Simulation summary

product complex (PC) for the ligand exchange WH(CH3)5(g) + BH3(g) → WH2(CH3)4(g) + BH2CH3(g), singlet
functional: ωB97X-D3(BJ)
MBO(W–H) for the longer additional inter-reactant bond: 0.27
net charge of the first reactant fragment from Hirshfeld population analysis: 0.00 e